DFT results

When Al3As2Sb (P3m1) is calculated with DFT (LDA), the wavenumber of the lowest-lying optical phonon at the Brillouin zone centre (negative if imaginary) is 51.58 cm⁻¹.

We ran DFT-PBEsol on AgCu2Bi (F-43m) and found that its wavenumber of the lowest-lying optical phonon at the Brillouin zone centre (negative if imaginary) is 57.48 cm⁻¹.

We ran PET-MAD-S 1.6 (machine-learned potential) on ordered Ge0.125Si0.875 (P-4m2) ((001)-plane biaxial strain: -3%) and found that its wavenumber of the lowest-lying optical phonon at the Brillouin zone centre (negative if imaginary) is 107.4 cm⁻¹.

When RuIr (P4/mmm) is calculated with DFT-PBE, the wavenumber of the lowest-lying optical phonon at the Brillouin zone centre (negative if imaginary) is 148.9 cm⁻¹.